crystal  symmetry  system  method  result  measured
tetragonal BaBi2Co2O  P4/mmm, tetragonal  -  MACE-MPA-0 (machine-learned potential)  G_Hill 10.83 GPa; Young's modulus (Voigt–Reuss–Hill average) 30.39 GPa; elastic constant C11 78.59 GPa; elastic constant C12 51.23 GPa; elastic constant C13 37.33 GPa; elastic constant C33 68.19 GPa  -
orthorhombic CrMg2O8Se  Amm2, orthorhombic  -  CHGNet 0.3.0 (machine-learned potential)  G_Hill 25.80 GPa; Young's modulus (Voigt–Reuss–Hill average) 65.96 GPa; νH 0.278; vL (polycrystal) 5.000 km/s; polycrystalline shear wave velocity 2.771 km/s; Debye temperature ΘD from the average sound velocity 394.2 K  -
trigonal AlGaInP3  P3m1, trigonal  -  r²SCAN  G_Hill 45.21 GPa; Young's modulus (Voigt–Reuss–Hill average) 114.5 GPa; elastic constant C11 149.5 GPa; elastic constant C12 50.97 GPa; elastic constant C13 42.39 GPa  -
RbI  Pm-3m  on the lattice of CsI  PBE  G_Hill 2.38 GPa; Young's modulus (Voigt–Reuss–Hill average) 6.30 GPa; elastic constant C11 18.61 GPa; elastic constant C12 -0.46 GPa; elastic constant C44 0.43 GPa  unstrained RbI (NaCl structure, Fm-3m): shear modulus = 5.03 GPa (polycrystal, 298 K, Voigt-Reuss-Hill average of single-crystal constants, from single-crystal elastic constants), Young's modulus = 13.04 GPa (polycrystal, 298 K, Voigt-Reuss-Hill average of single-crystal constants, from single-crystal elastic constants)